First-principles data

Within PBEsol, the C11b WSi2(110) / about 10 Å of melt-quenched TiN / C11b WSi2(110) junction (lowest-energy structure of 3 small-cell samples, stack written from bottom to top, close-packed directions parallel) (remark: the same calculation in r2SCAN missed its lab check; a learned potential made the glass) is found to have a rigid work of separation (at the weakest rigid cut) of 3.52 J/m², a relaxed work of separation (at the weakest rigid cut) of 2.35 J/m², a rigid work of separation (between the lower WSi2 and the TiN) of 3.69 J/m² and a rigid work of separation (between the TiN and the upper WSi2) of 3.52 J/m². fcc rhodium(111) electrodes sandwiching roughly 15 Å of melt-quenched TiN (lowest-energy sample out of 3 small ones, listed bottom-up, close-packed directions aligned, the two leads aligned) was studied in r2SCAN (remark: this method missed its lab check; a learned potential made the glass; the film is partly ordered; it has moments that may be an artifact), where its rigid work of separation (at the weakest rigid cut) equals 3.57 J/m², its relaxed work of separation (at the weakest rigid cut) equals 3.40 J/m², its rigid work of separation (between the lower Rh and the TiN) equals 5.43 J/m² and its rigid work of separation (between the TiN and the upper Rh) equals 4.84 J/m². Cleavage on the (110) plane of TaC in Fm-3m (cut between atomic planes 1.58 Å apart, with Ta and C outermost on both sides) was studied in RPBE on rescaled r2SCAN geometries (remark: not checked against measurements; may be of another magnetic state), where its rigid work of separation (both faces together, unrelaxed) equals 6.88 J/m² and its peak traction (in rigid separation, estimated at r2SCAN's peak opening) equals 48.3 GPa. Within PBEsol, the Mo/Ta2N/Mo sandwich with bcc (110) leads and ~10 Å of melt-quenched Ta2N (lowest-energy structure of 3 small-cell samples, stack written from bottom to top, close-packed directions parallel) (remark: the same calculation in r2SCAN missed its lab check; a learned potential made the glass; the film has reacted with the leads) is found to have a rigid work of separation (at the weakest rigid cut) of 5.27 J/m², a relaxed work of separation (at the weakest rigid cut) of 4.09 J/m², a rigid work of separation (between the lower Mo and the Ta2N) of 5.79 J/m² and a rigid work of separation (between the Ta2N and the upper Mo) of 6.33 J/m². Within PBEsol on rescaled r2SCAN geometries, cleavage fracture on (311) planes in calcium fluoride in Fm-3m, no. 225 (cubic fluorite, fluorine-terminated on both sides of a puckered cut with a 0.82 Å interlock) (remark: not checked against measurements; this cut was chosen for its relaxed work, and a flat one may break fewer bonds) is found to have a rigid work of separation (both faces together, unrelaxed) of 1.912 J/m² and a peak traction (in rigid separation, estimated at r2SCAN's peak opening) of 13.6 GPa. Within RPBE, the CsCl-type RuAl(110) / about 10 Å of melt-quenched TiN / CsCl-type RuAl(110) junction (lowest-energy structure of 3 small-cell samples, stack written from bottom to top, close-packed directions parallel) (remark: the same calculation in r2SCAN missed its lab check; a learned potential made the glass) is found to have a rigid work of separation (at the weakest rigid cut) of 3.42 J/m², a relaxed work of separation (at the weakest rigid cut) of 2.00 J/m², a rigid work of separation (between the lower RuAl and the TiN) of 3.59 J/m² and a rigid work of separation (between the TiN and the upper RuAl) of 3.42 J/m². the Mo/MoO3/Mo sandwich with bcc (110) leads and ~4 Å of melt-quenched MoO3 (lowest-energy structure of 3 small-cell samples, stack written from bottom to top, close-packed directions parallel) was studied in PBEsol (remark: the same calculation in r2SCAN missed its lab check; a learned potential made the glass; the film has reacted with the leads), where its rigid work of separation (at the weakest rigid cut) equals 3.03 J/m², its relaxed work of separation (at the weakest rigid cut) equals 1.70 J/m², its rigid work of separation (between the lower Mo and the MoO3) equals 7.00 J/m² and its rigid work of separation (between the MoO3 and the upper Mo) equals 7.40 J/m². Within r2SCAN+rVV10 on r2SCAN geometries, cleavage fracture on (0001) planes in silica in P3121, no. 152 (α-quartz type, cleaved between atomic layers 0.54 Å apart, both surfaces O-terminated) (remark: not checked against measurements) is found to have a rigid work of separation (both faces together, unrelaxed) of 7.27 J/m² and a peak traction (in rigid separation, estimated at r2SCAN's peak opening) of 57.4 GPa. Within RPBE, the W/TaN/W sandwich with bcc (110) leads and ~10 Å of melt-quenched TaN (lowest-energy structure of 3 small-cell samples, stack written from bottom to top, close-packed directions parallel) (remark: the same calculation in r2SCAN missed its lab check; a learned potential made the glass) is found to have a rigid work of separation (at the weakest rigid cut) of 4.33 J/m², a relaxed work of separation (at the weakest rigid cut) of 2.61 J/m², a rigid work of separation (between the lower W and the TaN) of 4.89 J/m² and a rigid work of separation (between the TaN and the upper W) of 4.88 J/m². Within RPBE, the bcc Mo(110) / about 10 Å of melt-quenched W2C / bcc Mo(110) junction (the lowest in energy of 3 small samples, listed from the bottom up, close-packed rows parallel) (remark: the same calculation in r2SCAN missed its lab check; a learned potential made the glass; the film has reacted with the leads) is found to have a rigid work of separation (at the weakest rigid cut) of 5.07 J/m², a relaxed work of separation (at the weakest rigid cut) of 4.11 J/m², a rigid work of separation (between the lower Mo and the W2C) of 5.94 J/m² and a rigid work of separation (between the W2C and the upper Mo) of 5.83 J/m². Within RPBE, the Ru/a-Ti3SiN4/Ru junction with an approximately 10 Å film of melt-quenched Ti3SiN4 between hcp Ru(0001) slabs (lowest-energy structure of 3 small-cell samples, stack written from bottom to top, close-packed directions parallel) (remark: the same calculation in r2SCAN missed its lab check; a learned potential made the glass) is found to have a rigid work of separation (at the weakest rigid cut) of 3.01 J/m², a relaxed work of separation (at the weakest rigid cut) of 2.11 J/m², a rigid work of separation (between the lower Ru and the Ti3SiN4) of 3.01 J/m² and a rigid work of separation (between the Ti3SiN4 and the upper Ru) of 3.41 J/m². the W/WO2/W sandwich with bcc (110) leads and ~7 Å of melt-quenched WO2 (arithmetic mean of 3 small samples, bottom-up order, close-packed directions of the two crystals parallel) was studied in r2SCAN (remark: this method missed its lab check; a learned potential made the glass; the film has reacted with the leads), where its rigid work of separation (at the weakest rigid cut) equals 2.16 J/m² and its relaxed work of separation (at the weakest rigid cut) equals 1.01 J/m². fcc iridium(111) electrodes sandwiching roughly 15 Å of melt-quenched TiN (lowest-energy sample out of 3 small ones, listed bottom-up, close-packed directions aligned, the two leads aligned) was studied in RPBE (remark: the same calculation in r2SCAN missed its lab check; a learned potential made the glass), where its rigid work of separation (at the weakest rigid cut) equals 3.18 J/m², its relaxed work of separation (at the weakest rigid cut) equals 2.60 J/m², its rigid work of separation (between the lower Ir and the TiN) equals 4.64 J/m² and its rigid work of separation (between the TiN and the upper Ir) equals 3.73 J/m². the L12 Al3Sc(111) / about 10 Å of melt-quenched TaN / L12 Al3Sc(111) junction (lowest-energy pick from 3 small samples, bottom up, close-packed rows parallel, leads twinned with respect to each other) was studied in PBEsol (remark: the same calculation in r2SCAN missed its lab check; a learned potential made the glass; the film has reacted with the leads), where its rigid work of separation (at the weakest rigid cut) equals 2.66 J/m², its relaxed work of separation (at the weakest rigid cut) equals 2.50 J/m², its rigid work of separation (between the lower Al3Sc and the TaN) equals 4.08 J/m² and its rigid work of separation (between the TaN and the upper Al3Sc) equals 5.75 J/m². Within RPBE, the MnP-type NiSi(010) / about 5 Å of melt-quenched TiN / MnP-type NiSi(010) junction (lowest-energy structure of 3 small-cell samples, stack written from bottom to top, close-packed directions parallel) (remark: the same calculation in r2SCAN missed its lab check; a learned potential made the glass; the film has reacted with the leads) is found to have a rigid work of separation (at the weakest rigid cut) of 2.58 J/m², a relaxed work of separation (at the weakest rigid cut) of 1.29 J/m², a rigid work of separation (between the lower NiSi and the TiN) of 2.68 J/m² and a rigid work of separation (between the TiN and the upper NiSi) of 2.58 J/m². the bcc Mo(110) / about 7 Å of melt-quenched MoO2 / hcp Ru(0001) junction (the lowest in energy of 3 small samples, listed from the bottom up, matched at 14:15 surface cells, strained by up to 1.4%, each crystal's close-packed rows turned from the last one's by 11°) was studied in r2SCAN (remark: this method missed its lab check; a learned potential made the glass; the film has reacted with the leads), where its rigid work of separation (at the weakest rigid cut) equals 2.20 J/m², its relaxed work of separation (at the weakest rigid cut) equals 0.94 J/m², its rigid work of separation (between the lower Mo and the MoO2) equals 8.18 J/m² and its rigid work of separation (between the MoO2 and the upper Ru) equals 4.71 J/m². the CsCl-type IrAl(110) / about 10 Å of melt-quenched TaN / CsCl-type IrAl(110) junction (lowest-energy structure of 3 small-cell samples, stack written from bottom to top, close-packed directions parallel) was studied in PBEsol (remark: the same calculation in r2SCAN missed its lab check; a learned potential made the glass), where its rigid work of separation (at the weakest rigid cut) equals 4.36 J/m², its relaxed work of separation (at the weakest rigid cut) equals 3.84 J/m², its rigid work of separation (between the lower IrAl and the TaN) equals 5.11 J/m² and its rigid work of separation (between the TaN and the upper IrAl) equals 4.84 J/m². the hcp Ru(0001) / about 5 Å of melt-quenched TaN / hcp Ru(0001) junction (the lowest in energy of 3 small samples, listed from the bottom up, close-packed rows parallel) was studied in r2SCAN (remark: this method missed its lab check; a learned potential made the glass), where its rigid work of separation (at the weakest rigid cut) equals 4.33 J/m², its relaxed work of separation (at the weakest rigid cut) equals 1.66 J/m², its rigid work of separation (between the lower Ru and the TaN) equals 5.22 J/m² and its rigid work of separation (between the TaN and the upper Ru) equals 4.93 J/m². Within PBEsol on rescaled r2SCAN geometries, cleavage fracture on (10-10) planes in aluminum oxide in R-3c, no. 167 (corundum structure, cleaved between layers 1.15 Å apart, both surfaces O-terminated) (remark: not checked against measurements) is found to have a rigid work of separation (both faces together, unrelaxed) of 7.29 J/m² and a peak traction (in rigid separation, estimated at r2SCAN's peak opening) of 52.4 GPa. Cleavage fracture on (100) planes in lead(II) sulfide in Fm-3m, no. 225 (interlayer spacing 2.99 Å at the cut, mixed Pb/S termination on both faces) was studied in r2SCAN+rVV10 on r2SCAN geometries (remark: not checked against measurements), where its rigid work of separation (both faces together, unrelaxed) equals 0.919 J/m² and its peak traction (in rigid separation, estimated at r2SCAN's peak opening) equals 5.63 GPa. Within r2SCAN, the hcp Ru(0001) / about 4 Å of melt-quenched TiO / hcp Ru(0001) junction (the lowest in energy of 3 small samples, listed from the bottom up, close-packed rows parallel) (remark: this method missed its lab check; a learned potential made the glass) is found to have a rigid work of separation (at the weakest rigid cut) of 3.34 J/m², a relaxed work of separation (at the weakest rigid cut) of 1.50 J/m², a rigid work of separation (between the lower Ru and the TiO) of 4.25 J/m² and a rigid work of separation (between the TiO and the upper Ru) of 4.37 J/m². Within r2SCAN, the W/W2C/W sandwich with bcc (110) leads and ~10 Å of melt-quenched W2C (arithmetic mean of 3 small samples, bottom-up order, close-packed directions of the two crystals parallel) (remark: this method missed its lab check; a learned potential made the glass; the film has reacted with the leads) is found to have a rigid work of separation (at the weakest rigid cut) of 5.68 J/m² and a relaxed work of separation (at the weakest rigid cut) of 4.43 J/m². the Mo/Mo2O5/Mo sandwich with bcc (110) leads and ~4 Å of melt-quenched Mo2O5 (arithmetic mean of 3 small samples, bottom-up order, close-packed directions of the two crystals parallel) was studied in r2SCAN (remark: this method missed its lab check; a learned potential made the glass; the film has reacted with the leads), where its rigid work of separation (at the weakest rigid cut) equals 3.07 J/m² and its relaxed work of separation (at the weakest rigid cut) equals 1.17 J/m².